With r²SCAN on r²SCAN+rVV10 geometries, we obtain for a C atom (in C3H9Si; bonded to 3 H and Si; C-Si 1.89 Å; one of 2 alike) of reacted SiMe3(NHSiMe3) (split into C3H10NSi (on Ta) and C3H9Si (on Ta)) on clean, distorted cubic TaN(100) surface (surface coverage 0.65 nm⁻²) (remark: the thin slab distorts; the surface is metastable, as it has a lower form; other products may be lower) a Bader charge of C (ground state) of -0.73 e, a Bader charge of C (with the core hole, counting its charge) of -1.39 e, an adsorbate's gain of Bader electrons with the core hole (which overstates the charge transfer) of 0.52 and a range of the initial-state C 1s shifts over the like atoms (highest less lowest) of 0.12 eV.
Calculations on dissociative attachment of an electron to an isolated Mg(C3H5) molecule to give the allyl anion and atomic magnesium with ωB97M-V//ωB97X-D3(BJ) (remark: not checked against measurements) yield a thermochemical threshold energy at 0 K of -0.11 eV.
Calculations on amorphous TiSi with one added Ta atom (seeded in the largest open-volume sites and relaxed, site-averaged) with RPBE on r²SCAN geometries (remark: the same calculation in r2SCAN missed its lab check; a learned potential made the glass; single hops understate the barrier to diffusion) yield a barrier of the easiest single hop of 1.26 eV and a solution energy at the easiest hop's saddle (against bulk Ta) of 1.13 eV.
With transition-state theory on optB88-vdW//r²SCAN+rVV10 (no better than guessing on published processes), we obtain for the initial uptake of (2,4-dimethylpentadienyl)(ethylcyclopentadienyl)ruthenium with no inhibitor on Cu2O(100) representing native copper oxide (bridging OH density 5.6 nm⁻²) versus a-SiO2 (OH density 4.1 nm⁻²) (precursor pressure of 10 Pa) (remark: r2SCAN+rVV10 missed its lab check on sticking probabilities; first steps on ideal surfaces, not a film's selectivity; one patch of a glass that a learned potential made; the limits are for a further step that takes 1 s or no time; the slab has a lower form; this approach missed its lab check on selectivity; uptake on SiO2 is rough; uptake on oxidised Cu may be too low) a lower limit of log10 of the uptake rate on oxidised Cu over that on SiO2 (150 °C) of -6.9 and a upper limit of log10 of the uptake rate on oxidised Cu over that on SiO2 (150 °C) of -2.7.